Calculated properties

formula  space group  method  remark  highest zone-center phonon [cm⁻¹]
Cr2Nb2CN  P4mm, no. 99  SevenNet-0 (machine-learned potential)  without LO-TO splitting  588
ordered AlP0.5As0.5  R3m, no. 160  MACE-MPA-0 (machine-learned potential)  without LO-TO splitting  396
ordered ZnS0.6Te0.4  C2, no. 5  Stillinger-Weber (force field)  without LO-TO splitting  439
PdPtGe2  Pmn21, no. 31  MACE-MPA-0 (machine-learned potential)  without LO-TO splitting  216